{"compound": "Sr2RuFeSe6", "space_group": "C2/m", "method": "r2SCAN", "remark": "not the ground state", "density of states within about 0.2 eV of the Fermi energy [states/eV per atom]": 0.553, "spin polarisation in the vicinity of the Fermi level [%]": 4.03, "largest single-site spin moment (m_max) [μB]": 3.461}
{"compound": "Zr3B4", "space_group": "No. 71", "method": "optB88-vdW", "density of states within about 0.2 eV of the Fermi energy [states/eV per atom]": 0.476}
{"compound": "AgF2", "space_group": "Immm", "system": "+1.5% biaxial strain in the (010) plane", "method": "vdW-DF-cx", "density of states within about 0.2 eV of the Fermi energy [states/eV per atom]": 0.891, "Fermi-surface average of vF [10⁵ m/s]": 1.512, "avg. in-plane stress (+ = tension) [GPa]": 1.507}
{"compound": "Zr6CoSe2", "space_group": "P-62m", "method": "LDA", "remark": "doubtful: the k-mesh, or the interpolation on it, may be too coarse", "density of states within about 0.2 eV of the Fermi energy [states/eV per atom]": 0.656}